Computed values

* NbIr4Al5 (P4/mmm), (110)-oriented surface, thickness t = 8.4 Å: PET-OMat-S (machine-learned potential) γ_surf 1.82 J/m^2
* AgSnSb (F-43m), (110)-oriented surface, thickness t = 11.9 Å: HISS (remark: doubtful: it includes the strain energy of another functional's geometry) γ_surf 0.44 J/m^2
* Sc3Zr (P-6m2), (11-20)-oriented surface, thickness t = 9.8 Å: r²SCAN+SOC (remark: doubtful: it includes the strain energy of another functional's geometry) γ_surf 1.39 J/m^2
* ε1-Cu3Ge (Pmmn), (001)-oriented surface, thickness t = 13.5 Å: r²SCAN γ_surf 1.04 J/m^2
* TiMo8 (I4/mmm), (100)-oriented surface, thickness t = 9.4 Å: r²SCAN+SOC γ_surf 3.64 J/m^2
* Mg6Pt2Ag (P-3m1), (10-11)-oriented surface, thickness t = 3.6 Å: HSE06 (remark: doubtful: it includes the strain energy of another functional's geometry) γ_surf 0.98 J/m^2
* Pt2NiIn4 (R-3m), (10-11)-oriented surface, thickness t = 7.2 Å: r²SCAN γ_surf 0.84 J/m^2
* Co3CuAl4 (P2/m), (110) surface, 11.5 Å film: AM05 (remark: doubtful: it includes the strain energy of another functional's geometry) γ_surf 2.17 J/m^2
* ScHfIr2 (P4/mmm), (110)-oriented surface, thickness t = 8.8 Å: optB88-vdW (remark: doubtful: it includes the strain energy of another functional's geometry) γ_surf 1.97 J/m^2
* Zr2GaN (R3m), (11-20)-oriented surface, thickness t = 4.8 Å: HISS (remark: doubtful: it includes the strain energy of another functional's geometry) γ_surf 1.93 J/m^2
* Ba2AuN (R3m), (11-20)-oriented surface, thickness t = 6.0 Å: HISS (remark: doubtful: it includes the strain energy of another functional's geometry) γ_surf 0.48 J/m^2
* TlCdSbBr6 (P312), (11-20)-oriented surface, thickness t = 3.6 Å: PBEsol γ_surf 0.16 J/m^2
* LiO (Pnma), (001) surface, 12.3 Å film: HISS (remark: doubtful: it includes the strain energy of another functional's geometry) γ_surf 0.95 J/m^2
* Ba2HgSb2 (Cmc2_1), (100)-oriented surface, thickness t = 4.9 Å: HSEsol (remark: doubtful: it includes the strain energy of another functional's geometry) γ_surf 0.54 J/m^2
* La2AsTe (P4/mmm), (110) surface, 15.6 Å film: HSE06 (remark: doubtful: it includes the strain energy of another functional's geometry) γ_surf 0.46 J/m^2
* Sr3Al2O6 (I4/mmm), (101)-oriented surface, thickness t = 3.7 Å: rigid-ion Morse (force field) γ_surf 1.02 J/m^2
* Hf5Ru4In (P4/mmm), (110) surface, 9.0 Å film: r²SCAN γ_surf 2.12 J/m^2
* Nb2Ir2In (P4/mbm), (100)-oriented surface, thickness t = 7.7 Å: BEEF-vdW γ_surf 2.18 J/m^2
* IrBiSb (P2_1/c), (100)-oriented surface, thickness t = 6.1 Å: r²SCAN γ_surf 0.86 J/m^2
* BaAgF6 (R-3m), (11-20)-oriented surface, thickness t = 7.5 Å: BLYP γ_surf 0.20 J/m^2
* Ti2Ru3Sb2 (R3m), (11-20) surface, 10.9 Å film: SevenNet-0 (machine-learned potential) γ_surf 1.00 J/m^2
* BaMgS2 (Pnma), (001)-oriented surface, thickness t = 20.7 Å: PBEsol γ_surf 0.60 J/m^2
* PtAgBi2 (P-3m1), (10-10)-oriented surface, thickness t = 11.5 Å: mBEEF (remark: doubtful: it includes the strain energy of another functional's geometry) γ_surf 0.58 J/m^2
* HfZrMoZn (P4mm), (110) surface, 9.5 Å film: r²SCAN+SOC (remark: doubtful: it includes the strain energy of another functional's geometry) γ_surf 2.01 J/m^2